DFT results

* MoBaN2 (No. 129): DFT-r2SCAN ρ_calc 6.56 g/cm³, energy relative to competing phases 243 meV per atom, cohesive energy 4.98 eV atom⁻¹, density of states at the Fermi level 0.52 per eV per atom